DFT results

Crystal  Symmetry  experiment  Theory  Result
BiInHf2O8  P2  -  r²SCAN  density 8.88 g cm⁻³; energy above the lowest-energy combination of other phases 41 meV per atom; cohesive energy of the solid 5.87 eV/atom
Bi6C20In7Pb6TeTi8TlZr28  Cm, no. 8  -  r²SCAN  density 7.76 g cm⁻³; energy above the lowest-energy combination of other phases 55 meV per atom; cohesive energy of the solid 5.95 eV/atom; DOS(E_F) 0.27 per eV per atom
Bi12CaSr3  Pm, no. 6  -  r2SCAN+rVV10  density 8.57 g cm⁻³; energy above the lowest-energy combination of other phases 47 meV per atom; cohesive energy of the solid 2.89 eV/atom; DOS(E_F) 0.27 per eV per atom
GaNTi2  Cmcm, no. 63  GaNTi2 (hexagonal, P63/mmc): density = 5.75 g/cm³ (from lattice parameters)  revTPSS  density 5.94 g cm⁻³; DOS(E_F) 0.60 per eV per atom